## Cl-adsorbed fcc Cu(110), 1 Cl atom per simulation cell, lateral cell area of 108 Å²
r2SCAN results
remark: not checked against measurements
fraction of reflected electrons that keep their in-plane wavevector: 0.84
fraction of electrons reflected into another band: 0.00

## gaseous ZrF4(CO), name: carbonyltetrafluorozirconium
B2GP-PLYP-D3(BJ)//ωB97X-D3(BJ) results
remark: not checked against measurements
vertical ionization energy: 14.07 eV
adiabatic electron affinity: 1.08 eV
anion vertical detachment energy: 2.29 eV

## unsupported 6-cation-layer slab model of the rutile (P42/mnm) TiO2 (100) surface, 2×2 supercell, 5 H2O adsorbed on each surface per 54 Å² cell
one-shot HSE06 on r2SCAN+rVV10 orbitals and geometries results
remark: not checked against measurements; some molecules are loosely bound and turn easily; sensitive to the arrangement of H; one-shot gaps come out too wide in this compound; the k-mesh can miss a band edge
electron affinity (from the bulk band edge, mean of both faces): 3.17 eV

## the reaction SiClI2* → SiI2* + Cl* on Si-terminated CoSi2(111)
optB88-vdW//rev-vdW-DF2 results
remark: the same calculation in rev-vdW-DF2 missed its lab check
activation barrier from the adsorbed reactant: 0.30 eV

## gaseous Al(CH3CH(CH2)CH3)2(MeCp)
PBE0-D3(BJ) results
dipole moment: 1.12 D
HOMO energy: -5.86 eV
calculated HOMO-LUMO gap: 5.55 eV
zero-point energy: 929.4 kJ/mol
standard entropy at 298 K: 586 J/(mol K)

## gas-phase dissociative ionization e⁻ + RhMe3 → RhMe2⁺ + CH3 + 2 e⁻
CCSD(T)//ωB97X-D3(BJ) results
remark: not checked against measurements; a ground state's spin is unsure
thermochemical threshold energy at 0 K: 10.54 eV

## gaseous PH2(OH), name: hydroxyphosphine
binary-encounter-Bethe (BEB) theory on Hartree-Fock orbitals with an ωB97M-V threshold results
remark: not checked against measurements
peak total electron-impact ionization cross section: 5.80 Å²
electron energy at the peak of the ionization cross section: 74 eV

## polar orthorhombic (Pca21) Hf0.5Zr0.5O2 with Ce on 9.38% of the cation sites, zero stress, one Zr15Hf14Ce3O64 special quasirandom structure (SQS)
LDA results
mean static permittivity (at fixed strain): 25.0
static permittivity along the long axis a (at fixed strain): 21.7
static permittivity along b (at fixed strain): 26.7
static permittivity along the polar axis c (at fixed strain): 26.5

## WCl6* + B* -> WCl5* + BCl* on W (110)
r2SCAN+rVV10//rev-vdW-DF2 results
remark: this method puts whole depositions too far uphill
reaction energy (each species adsorbed separately): -3.36 eV

## gaseous RuClBr2⁻, quintet, anion of: dibromochlororuthenium
ωB97X-D3(BJ) results
Ru-Cl distance: 2.333 Å
Ru-Br distance (center to ligand): 2.471 Å
Br-Ru-Br angle: 119 degrees
smallest Br-Ru-Cl angle: 120 degrees
largest Br-Ru-Cl angle: 121 degrees

## the product complex of the gas-phase ligand exchange BCl3 + Al(C2H5)3 → BCl2CH2CH3 + Al(C2H5)2Cl, singlet
ωB97X-D3(BJ) results
Al-Cl distance (bond that the reaction forms): 2.30 Å
Al-Cl Mayer bond order (bond that the reaction forms): 0.62

## indium gallium zinc oxide (P2/m, No. 10), Ga-site Pt, Ga and Zn ordered in rows, charge 0, spin 1/2, about Cs symmetry, nucleus: O with 2 Zn at 1.97 Å, 1 Ga at 2.02 Å and 1 Pt at 2.18 Å, 2.18 Å from the atom with the most spin
r2SCAN on HSE06 geometries results
remark: in a test radical the isotropic part was over 25% off the all-electron value
isotropic ¹⁷O hyperfine coupling a: -113 MHz
axial ¹⁷O hyperfine coupling b (A∥ = a + 2b): -38.3 MHz